Computed values

Q: What does r2SCAN + spin-orbit coupling give for conduction electrons in ScAl₃N₄ (space group Cm)?
A: The highest power factor over relaxation time (300 K) is 16 ×10¹⁰ W/(m K² s), the highest power factor over relaxation time (600 K) is 41 ×10¹⁰ W/(m K² s) and the highest power factor over relaxation time (900 K) is 58 ×10¹⁰ W/(m K² s).

Q: What does r2SCAN + spin-orbit coupling give for conduction electrons in CaZn₇O₈ (space group P3m1)?
A: The highest power factor over relaxation time (300 K) is 1.9 ×10¹⁰ W/(m K² s), the highest power factor over relaxation time (600 K) is 5.4 ×10¹⁰ W/(m K² s) and the highest power factor over relaxation time (900 K) is 9.7 ×10¹⁰ W/(m K² s).